Computed values

Li2Sb(CO3)(PO4) in P21/m by r²SCAN shifted to the HSE06 gap -> direct absorption edge (α = 1 μm⁻¹) 5.51 eV, calculated onset energy in excess of the band gap Eg 0.00 eV, direct absorption edge (α = 10 μm⁻¹) 5.55 eV, optical absorption coefficient for vertical transitions at a wavelength of 589 nm 0.00 per μm, ideal solar cell efficiency η (thickness L = 0.5 μm, direct absorption) 0.0 %
CrSnAsO6 in P42nm by r²SCAN+U shifted to the HSE06 gap -> direct absorption edge (α = 1 μm⁻¹) 4.40 eV, calculated onset energy in excess of the band gap Eg 0.82 eV, direct absorption edge (α = 10 μm⁻¹) 5.10 eV, optical absorption coefficient for vertical transitions at a wavelength of 589 nm 0.00 per μm, ideal solar cell efficiency η (thickness L = 0.5 μm, direct absorption) 0.0 %
C16H12FNO5S in P-1 by r²SCAN+rVV10 shifted to the HSE06 gap -> direct absorption edge (α = 1 μm⁻¹) 4.48 eV, calculated onset energy in excess of the band gap Eg 0.04 eV, direct absorption edge (α = 10 μm⁻¹) 4.99 eV, optical absorption coefficient for vertical transitions at a wavelength of 589 nm 0.00 per μm, ideal solar cell efficiency η (thickness L = 0.5 μm, direct absorption) 0.0 %
SrTiF6·2H2O in P21/c by r²SCAN shifted to the HSE06 gap -> direct absorption edge (α = 1 μm⁻¹) 6.36 eV, calculated onset energy in excess of the band gap Eg 0.01 eV, direct absorption edge (α = 10 μm⁻¹) 7.48 eV, optical absorption coefficient for vertical transitions at a wavelength of 589 nm 0.00 per μm, ideal solar cell efficiency η (thickness L = 0.5 μm, direct absorption) 0.0 %
Li3VSe2S2 in Cmm2 by r²SCAN+rVV10 shifted to the HSE06 gap -> direct absorption edge (α = 1 μm⁻¹) 3.08 eV, calculated onset energy in excess of the band gap Eg 0.45 eV, direct absorption edge (α = 10 μm⁻¹) 3.16 eV, optical absorption coefficient for vertical transitions at a wavelength of 589 nm 0.00 per μm, ideal solar cell efficiency η (thickness L = 0.5 μm, direct absorption) 3.2 %
MgCoBO4 in Pnma by r²SCAN+U shifted to the HSE06 gap -> direct absorption edge (α = 1 μm⁻¹) 4.58 eV, calculated onset energy in excess of the band gap Eg 0.18 eV, direct absorption edge (α = 10 μm⁻¹) 4.74 eV, optical absorption coefficient for vertical transitions at a wavelength of 589 nm 0.00 per μm, ideal solar cell efficiency η (thickness L = 0.5 μm, direct absorption) 0.0 %
NH4TcO4 in I41/a by r²SCAN+rVV10 shifted to the HSE06 gap -> direct absorption edge (α = 1 μm⁻¹) 4.98 eV, calculated onset energy in excess of the band gap Eg 0.14 eV, direct absorption edge (α = 10 μm⁻¹) 5.06 eV, optical absorption coefficient for vertical transitions at a wavelength of 589 nm 0.00 per μm, ideal solar cell efficiency η (thickness L = 0.5 μm, direct absorption) 0.0 %
RaCa2Y6O12 in P-6 by r²SCAN shifted to the HSE06 gap -> direct absorption edge (α = 1 μm⁻¹) 5.25 eV, calculated onset energy in excess of the band gap Eg 0.58 eV, direct absorption edge (α = 10 μm⁻¹) 6.29 eV, optical absorption coefficient for vertical transitions at a wavelength of 589 nm 0.00 per μm, ideal solar cell efficiency η (thickness L = 0.5 μm, direct absorption) 0.0 %
Ba2MgS3 in Pnma by r²SCAN+rVV10 shifted to the HSE06 gap -> direct absorption edge (α = 1 μm⁻¹) 3.56 eV, calculated onset energy in excess of the band gap Eg 0.33 eV, direct absorption edge (α = 10 μm⁻¹) 4.38 eV, optical absorption coefficient for vertical transitions at a wavelength of 589 nm 0.00 per μm, ideal solar cell efficiency η (thickness L = 0.5 μm, direct absorption) 0.9 %
SrLaO2I in Cmcm by r²SCAN+rVV10 shifted to the HSE06 gap -> direct absorption edge (α = 1 μm⁻¹) 4.72 eV, calculated onset energy in excess of the band gap Eg 0.16 eV, direct absorption edge (α = 10 μm⁻¹) 5.60 eV, optical absorption coefficient for vertical transitions at a wavelength of 589 nm 0.00 per μm, ideal solar cell efficiency η (thickness L = 0.5 μm, direct absorption) 0.0 %
KAcSeS in R3m by r²SCAN+rVV10 shifted to the HSE06 gap -> direct absorption edge (α = 1 μm⁻¹) 3.68 eV, calculated onset energy in excess of the band gap Eg 0.24 eV, direct absorption edge (α = 10 μm⁻¹) 3.83 eV, optical absorption coefficient for vertical transitions at a wavelength of 589 nm 0.00 per μm, ideal solar cell efficiency η (thickness L = 0.5 μm, direct absorption) 0.6 %
Cs2GeSe3 in C2/m by r²SCAN+rVV10 shifted to the HSE06 gap -> direct absorption edge (α = 1 μm⁻¹) 2.95 eV, calculated onset energy in excess of the band gap Eg 0.28 eV, direct absorption edge (α = 10 μm⁻¹) 3.45 eV, optical absorption coefficient for vertical transitions at a wavelength of 589 nm 0.00 per μm, ideal solar cell efficiency η (thickness L = 0.5 μm, direct absorption) 5.0 %
Li3ScF6 in P-3c1 by r²SCAN shifted to the HSE06 gap -> direct absorption edge (α = 1 μm⁻¹) 9.50 eV, calculated onset energy in excess of the band gap Eg 0.15 eV, direct absorption edge (α = 10 μm⁻¹) 9.61 eV, optical absorption coefficient for vertical transitions at a wavelength of 589 nm 0.00 per μm, ideal solar cell efficiency η (thickness L = 0.5 μm, direct absorption) 0.0 %
CaO in P63/mmc by r²SCAN shifted to the HSE06 gap -> direct absorption edge (α = 1 μm⁻¹) 5.48 eV, calculated onset energy in excess of the band gap Eg 0.38 eV, direct absorption edge (α = 10 μm⁻¹) 5.79 eV, optical absorption coefficient for vertical transitions at a wavelength of 589 nm 0.00 per μm, ideal solar cell efficiency η (thickness L = 0.5 μm, direct absorption) 0.0 %
PbICl in Pnma by r²SCAN+rVV10 shifted to the HSE06 gap -> direct absorption edge (α = 1 μm⁻¹) 3.59 eV, calculated onset energy in excess of the band gap Eg 0.05 eV, direct absorption edge (α = 10 μm⁻¹) 3.71 eV, optical absorption coefficient for vertical transitions at a wavelength of 589 nm 0.00 per μm, ideal solar cell efficiency η (thickness L = 0.5 μm, direct absorption) 0.9 %
Mn2VO4(OH) in Pnma by r²SCAN+U shifted to the HSE06 gap -> direct absorption edge (α = 1 μm⁻¹) 2.88 eV, calculated onset energy in excess of the band gap Eg 0.08 eV, direct absorption edge (α = 10 μm⁻¹) 3.07 eV, optical absorption coefficient for vertical transitions at a wavelength of 589 nm 0.00 per μm, ideal solar cell efficiency η (thickness L = 0.5 μm, direct absorption) 6.0 %